Calculated properties

When platinum at the coincidence-lattice interface of molybdenum (110) with the titanium-terminated (111) face of TiN (preferred site, area per solute 0.98 nm², surface cell ratio 14:13, relative rotation 0.8°, residual TiN strain 0.2% / -2.7%) is calculated with DFT-r2SCAN (remark: an idealized interface, with no sites tried inside the TiN), the d_min(Pt-Ti) at the Pt solute is 2.64 Å, the d_min(Pt-Mo) at the Pt solute is 2.75 Å, the Bader charge on the Pt solute atom is -1.69 e, the Hirshfeld magnetic moment of the Pt solute is 0.00 Bohr magnetons and the Pt solute Voronoi volume is 16.4 Å3.